r2SCAN+rVV10 gives tetragonal CdHgTe$_{2}$ [P$\bar{4}$m2] a bulk elastic modulus of 43 GPa.
r2SCAN predicts that Mn6Fe2Co [Amm2] has a bulk elastic modulus of 95 GPa.
r2SCAN predicts that LaAu2Al3 [C2/m] has a bulk elastic modulus of 103 GPa.
r2SCAN+rVV10 predicts that MnP-type palladium monogermanide has a bulk elastic modulus of 144 GPa.
PBEsol predicts that hexagonal Ga$_{3}$Pd$_{2}$La [P6/mmm] has a bulk elastic modulus of 117 GPa.
r2SCAN predicts that K4TeO5 [I4] has a bulk elastic modulus of 29 GPa.
r2SCAN+rVV10 predicts that Y2MoRu3 [R-3m] has a bulk elastic modulus of 170 GPa.
r2SCAN gives orthorhombic SnMgSr [Pnma] a bulk elastic modulus of 40 GPa.
r2SCAN gives tetragonal Tl$_{3}$Th$_{2}$ [P4/m] a bulk elastic modulus of 66 GPa.
r2SCAN gives tetragonal Cu$_{4}$YP$_{2}$ [P4$_{2}$/mnm] a bulk elastic modulus of 132 GPa.
r2SCAN predicts that tetragonal BaGe$_{2}$P$_{2}$ [P4$_{2}$mc] has a bulk elastic modulus of 54 GPa.
r2SCAN predicts that cubic OsGe [P2$_{1}$3] has a bulk elastic modulus of 196 GPa.
r2SCAN predicts that CaCu2Au4 [I4/mmm] has a bulk elastic modulus of 114 GPa.
r2SCAN predicts that luzonite-type Ga$_{3}$InP$_{4}$ has a bulk elastic modulus of 82 GPa.
r2SCAN predicts that hexagonal InNi$_{3}$ [P6$_{3}$/mmc] has a bulk elastic modulus of 167 GPa.
r2SCAN+rVV10 predicts that orthorhombic PtLa$_{4}$Se$_{3}$ [Cmmm] has a bulk elastic modulus of 71 GPa.
r2SCAN predicts that orthorhombic Ti$_{2}$HfN [Cmmm] has a bulk elastic modulus of 157 GPa.
r2SCAN gives triclinic Ga$_{11}$O$_{15}$N [P1] a bulk elastic modulus of 198 GPa.
r2SCAN predicts that Li3YIn4 [R-3m] has a bulk elastic modulus of 41 GPa.
r2SCAN+rVV10 predicts that monoclinic In$_{3}$PS$_{3}$ [Cm] has a bulk elastic modulus of 36 GPa.
r2SCAN+rVV10 gives YSi3 [I4/mmm] a bulk elastic modulus of 95 GPa.
r2SCAN gives Gd3InN [Pm-3m] a bulk elastic modulus of 86 GPa.
r2SCAN+rVV10 gives orthorhombic Cd$_{3}$MgS$_{4}$ [Pmn2$_{1}$] a bulk elastic modulus of 62 GPa.
r2SCAN+U gives rhombohedral TaFeMn$_{2}$O$_{6}$ [R3] a bulk elastic modulus of 182 GPa.